Within PBEsol, Fe4TaSc (space group P-6m2, #187) (moments aligned ferromagnetically) is found to have an a-axis length of 4.784 Å, a c of 7.806 Å, a density ρ of 9.644 g cm⁻³ and an average nearest-neighbor distance of 2.515 Å.
ordered Ga0.2Al0.8As (space group I-4, #82) was studied in PBE, where its density ρ equals 3.887 g cm⁻³, its average nearest-neighbor distance equals 2.482 Å, its a-axis length equals 9.070 Å, its c equals 5.736 Å and its mean bond length between the As site and its 4 nearest neighbours equals 2.484 Å.